First-principles data

We ran PBEsol ΔSCF on HSE06 geometries on an O atom (bonded to 1 Si at 1.64 Å and 2 Hf at 2.15 to 2.19 Å; 2.4 Å from the defect's centre; 0.2 Å into the amorphous SiO2 from the interface) at an O vacancy (charge -1; spin moment 1 μB; 0.5 Å into the monoclinic HfO2 from the interface) in a stack of m-phase HfO₂(001) on an amorphous SiO₂ layer (remark: atoms' shifts narrowly missed their lab check; one small model of the interface; the mean of any spin-split line) and found that its O 1s binding energy shift with respect to the same atom without the defect is -0.44 eV.

We ran LAK ΔSCF on r2SCAN geometries on an O atom (bonded to 2 Si at 1.59 to 1.64 Å with an angle of 143°; 3.4 Å into the amorphous SiO2 from the electrode's outer plane) in a stack of amorphous HfO2 and amorphous SiO2 between TiN(001) electrodes with 1.7 more O per nm² (remark: atoms' shifts narrowly missed their lab check; one small model of the interface; the shift's zero is unsure by a few tenths of an eV; includes this model's interface dipole) and found that its O 1s binding energy shift relative to the average in amorphous HfO₂ at 3 to 5.5 Å from the metal is 1.22 eV.

We ran r2SCAN ΔSCF on an O atom (neighbours Ga at 1.90 Å (which has 4 O), Zn at 2.05 Å (4 O), In at 2.16 Å (5 O), In at 2.30 Å (6 O)) in amorphous InGaZnO4 (defect-free, quenched sample 3) (remark: not checked against measurements; a learned potential made the glass) and found that its O 1s binding energy relative to the average for oxygen in the defect-free film is 0.28 eV.

When a pair made of a Ga vacancy and the H interstitial in monoclinic gallium sesquioxide (charge -2, on the Ga site with 4 O at 1.84 to 1.87 Å, the Ga site with 4 O at 1.84 to 1.87 Å and the Ga site with 4 O at 1.84 to 1.87 Å, atom: O with 1 H at 0.97 Å and 2 Ga at 1.94 Å, 1.0 Å from the defect) is calculated with PBEsol ΔSCF on r2SCAN geometries (remark: such values missed their lab check), the O 1s XPS chemical shift vs. the equivalent site in the defect-free crystal is 0.50 eV and the O 1s core-level binding energy shift relative to the average over O sites in the perfect crystal is 0.28 eV.

We ran PBEsol ΔSCF on r2SCAN+rVV10 geometries on an O atom (in C3H6O; bonded to C, and to Si of the surface) of reacted acetone (turned into C4H9O (with CH3 from the slab, on Si)) on α-cristobalite SiO₂ (101) with a trimethylsiloxy grafting density of 2.4 nm⁻² and a surface OH density of 2.4 nm⁻² (θ = 0.61 nm⁻²) (remark: not checked against measurements; one of several forms of this termination; other products may be lower) and found that its core-level O 1s binding-energy shift (relative to O bonded to C in gaseous acetone) is -1.55 eV.

When an O atom (bonded to 1 Zr at 1.89 Å and 1 Hf at 1.94 Å with an angle of 124°; 5.1 Å from the defect's centre; 0.1 Å into the orthorhombic Hf0.5Zr0.5O2 from the interface) at an O vacancy (charge 0; 0.7 Å into the amorphous SiO2 from the interface) in a stack of o-Hf₀.₅Zr₀.₅O₂(100) on a-SiO₂ is calculated with HSE06 ΔSCF (remark: atoms' shifts narrowly missed their lab check; one small model of the interface; the alloy is an ordered stand-in; atoms move off their sites; not converged with the cell's size), the O 1s binding energy shift with respect to the same atom without the defect is -1.78 eV.

We ran HSE06 ΔSCF on r2SCAN+rVV10 geometries on an O atom (in C7H7O; bonded to C, and to Si of the surface) of reacted benzaldehyde (turned into C7H7O (with H from the slab, on Si)) on silicon (100) surface in the 2×1 reconstruction with one hydrogen atom bonded to each dimer atom (θ = 0.85 nm⁻²) (remark: not checked against measurements; other products may be lower) and found that its core-level O 1s binding-energy shift (relative to O bonded to C in gaseous benzaldehyde) is -1.16 eV.

When a vacancy of O next to a vacancy of Ti in tetragonal SrTiO3 [I4/mcm] (charge -2, on the O site with 2 Ti at 1.96 Å and 4 Sr at 2.67 to 2.85 Å, atom: O with 1 Ti at 1.78 Å and 4 Sr at 2.57 to 2.74 Å, 2.1 Å from the defect) is calculated with r2SCAN ΔSCF (remark: such values missed their lab check), the O 1s XPS chemical shift vs. the equivalent site in the defect-free crystal is -0.49 eV, the O 1s core-level binding energy shift relative to the average over O sites in the perfect crystal is -0.48 eV, the initial-state term of ΔE_B(O 1s) (defective minus perfect crystal, same site) is -0.50 eV and the final-state contribution to the O 1s core-level shift relative to the same site in the perfect crystal is 0.01 eV.

We ran r2SCAN ΔSCF on r2SCAN+rVV10 geometries on an O atom (bonded to H and O) of intact adsorbed H2O2 on clean NiSi(010) (Pnma setting, b the shortest axis) (θ = 0.89 nm⁻²) (remark: not checked against measurements; the thin slab distorts; the surface is metastable, as it has a lower form; at best metastable, as a reacted form is lower) and found that its O 1s binding energy plus the adsorbate-free surface's work function, minus the 1s binding energy of O bonded to H and O in gas-phase H₂O₂ is -4.40 eV, its initial-state part of the O 1s shift (relative to O bonded to H and O in gaseous H2O2, after adding the adsorbate-free surface's work function) is 1.25 eV and its final-state (screening) part of the O 1s shift (relative to O bonded to H and O in gaseous H2O2, after adding the adsorbate-free surface's work function) is -5.65 eV.

We ran PBEsol ΔSCF on HSE06 geometries on an O atom (bonded to 1 Si at 1.62 Å and 1 Hf at 1.97 Å with an angle of 129°; 1.0 Å into the amorphous HfO2 from the SiO2/HfO2 interface nearest the channel's lower face) in a stack of HfO2/nitrided SiO2 on Si(001) (remark: atoms' shifts narrowly missed their lab check; one small model of the interface; a final state kept from drawing electrons into an empty level; includes this model's interface dipole) and found that its O 1s XPS chemical shift referenced to the mean line in the interior of the amorphous SiO₂ above the channel is -0.75 eV, its O 1s initial-state shift with respect to the average binding energy in the interior of the amorphous SiO₂ on top of the channel is -0.26 eV and its screening contribution to the O 1s binding-energy shift, referenced to the average inside the amorphous SiO₂ on top of the channel is -0.49 eV.

We ran r2SCAN ΔSCF on an O atom (of a hydroxyl; neighbours Ga at 2.05 Å (which has 5 O), Zn at 2.12 Å (5 O), In at 2.22 Å (5 O); H at 0.984 Å; 0.98 Å from the defect) at interstitial H (charge +1; as a hydroxyl; nearest metals Zn at 2.6 Å, Ga at 2.7 Å, Zn at 2.8 Å, Zn at 2.8 Å and In at 2.9 Å) in In-Ga-Zn oxide (amorphous, 5:1:6 metal atomic ratio) (remark: a learned potential made the glass; without the cell's charged background, about 0.2 eV higher per unit of positive charge) and found that its O 1s binding energy relative to the average for oxygen in the defect-free film is 2.09 eV.

When an O atom (bonded to C, and to 3 Mo of the surface) of intact adsorbed acetone on clean Mo(110) (θ = 0.89 nm⁻²) is calculated with PBEsol ΔSCF on r2SCAN+rVV10 geometries (remark: not checked against measurements), the core-level O 1s binding-energy shift (relative to O bonded to C in gaseous acetone, after adding the adsorbate-free surface's work function) is -1.10 eV.

When an O atom (in C2F3O2; bonded to C; accepting 2 H bonds from O) of reacted CF3COOH (split into C2F3O2 (on Al) and H (on O)) on amorphous Al2O3 with 7.2 OH per nm² (coverage 0.90 per nm²) is calculated with HSE06 ΔSCF on r2SCAN+rVV10 geometries (remark: not checked against measurements; one small patch, and a learned potential made the glass; the surface is metastable, as it has a lower form; other products may be lower), the ΔE_B(O 1s) relative to C-bonded O in CF₃COOH gas is -1.71 eV.

We ran HSE06 ΔSCF on r2SCAN geometries on an O vacancy in m-hafnium(IV) oxide (charge +2, on the O site with 3 Hf at 2.04 to 2.14 Å, atom: O with 4 Hf at 2.08 to 2.40 Å, 2.1 Å from the defect) (remark: such values missed their lab check) and found that its O 1s XPS chemical shift vs. the equivalent site in the defect-free crystal is 0.90 eV and its O 1s core-level binding energy shift relative to the average over O sites in the perfect crystal is 1.16 eV.

When an O atom (bonded to 2 Si at 1.61 to 1.63 Å with an angle of 144°; 3.9 Å from the defect's centre; 1.8 Å into the amorphous SiO2 from the interface) at a Si dangling bond (backed by three Si, a model of the Pb1 centre) with N in place of the Si (charge 0; 1.2 Å into the Si from the interface) in a stack of SiO₂/Si(001) is calculated with HSE06 ΔSCF (remark: atoms' shifts narrowly missed their lab check; one small model of the interface), the ΔE_B(O 1s) referenced to the average line position inside the a-SiO₂ layer without the defect is -0.64 eV.

When an O atom (neighbours Ga at 1.94 Å (which has 4 O), Ga at 1.95 Å (4 O), Ga at 2.06 Å (5 O), Zn at 2.31 Å (5 O)) in In-Ga-Zn oxide (amorphous, 1:4:1 metal atomic ratio) (defect-free, melt-quenched sample 1) is calculated with r2SCAN ΔSCF (remark: not checked against measurements; a learned potential made the glass), the O 1s binding energy relative to the average for oxygen in the defect-free film is 1.09 eV.

We ran HSE06 ΔSCF on r2SCAN geometries on a pair made of a N substitutional on O and an O vacancy in wurtzite zinc monoxide [P6₃mc, No. 186] (charge +1, atom: O with 4 Zn at 1.89 to 2.02 Å, 3.2 Å from the defect) (remark: such values missed their lab check) and found that its O 1s core-electron binding energy shift (ΔCEBE) relative to the pristine lattice is 0.68 eV.

We ran HSE06 ΔSCF on r2SCAN geometries on an O atom (neighbours In at 2.02 Å (which has 5 O), In at 2.14 Å (6 O), In at 2.14 Å (6 O)) in In-Ga-Zn oxide (amorphous, 2:1:1 metal atomic ratio) (defect-free, melt-quenched sample 2) (remark: not checked against measurements; a learned potential made the glass) and found that its O 1s binding energy relative to the average for oxygen in the defect-free film is -0.50 eV.

When an O atom (neighbours Zn at 1.97 Å (which has 4 O), In at 2.17 Å (6 O), In at 2.17 Å (6 O), In at 2.22 Å (5 O)) in amorphous In-Zn-O with In:Zn = 1:1 (defect-free, melt-quenched sample 3) is calculated with HSE06 ΔSCF on r2SCAN geometries (remark: not checked against measurements; a learned potential made the glass), the O 1s binding energy relative to the average for oxygen in the defect-free film is -0.05 eV.

When an O atom (bonded to 3 Al at 1.76 to 1.95 Å; 2.7 Å into the amorphous Al2SiO5 from the interface at the Ga face (0001) of GaN) in a stack of Al₂SiO₅/GaN(0001) interface is calculated with r2SCAN ΔSCF on HSE06 geometries (remark: atoms' shifts narrowly missed their lab check; one small model of the interface), the core-level shift (CLS) of O 1s from its mean binding energy at interior sites of the amorphous Al₂SiO₅ is -1.13 eV.

We ran r2SCAN ΔSCF on a F substitutional on O in rutile titanium(IV) oxide [P4₂/mnm, No. 136] (charge +1, atom: O with 3 Ti at 1.82 to 2.02 Å, 3.9 Å from the defect) (remark: such values missed their lab check) and found that its O 1s core-electron binding energy shift (ΔCEBE) relative to the pristine lattice is 0.31 eV, its initial-state contribution to the O 1s core-level shift relative to the perfect crystal is 0.23 eV and its core-hole screening component of the oxygen 1s XPS chemical shift vs. the defect-free crystal is 0.08 eV.

We ran LAK ΔSCF on r2SCAN geometries on an O atom (of a hydroxyl; neighbours In at 2.20 Å (which has 5 O), In at 2.26 Å (5 O), In at 2.36 Å (4 O); H at 0.972 Å; 0.97 Å from the defect) at an O vacancy holding two H (charge +2; as one H on metal and a hydroxyl; the missing O was bonded to 2 In and 2 Zn; nearest metals In at 2.0 Å, Zn at 2.2 Å, In at 2.4 Å, Zn at 2.7 Å and Zn at 3.1 Å) in In-Ga-Zn oxide (amorphous, 3:1:1 metal atomic ratio) (remark: a learned potential made the glass; without the cell's charged background, about 0.2 eV higher per unit of positive charge) and found that its O 1s binding energy relative to the average for oxygen in the defect-free film is 2.15 eV.

We ran RPBE ΔSCF on r2SCAN+rVV10 geometries on an O atom (bonded to H and C) of intact adsorbed HCOOH on bare Co(0001) (coverage 1.19 per nm²) (remark: not checked against measurements) and found that its XPS chemical shift of O 1s vs. O bonded to H and C in the free HCOOH molecule, corrected by adding the adsorbate-free surface's work function is -2.57 eV.

We ran r2SCAN ΔSCF on an O atom (neighbours Ga at 1.88 Å (which has 4 O), Ga at 1.94 Å (5 O), In at 2.12 Å (5 O); 2.93 Å from the defect) at an O vacancy (charge 0; the missing O was bonded to 3 In and 1 Ga; nearest metals Ga at 1.6 Å, In at 1.9 Å, In at 2.4 Å, In at 2.5 Å and In at 3.7 Å) in amorphous In-Ga oxide (In:Ga = 3:1) (remark: not checked against measurements; a learned potential made the glass) and found that its O 1s binding energy relative to the average for oxygen in the defect-free film is 0.22 eV.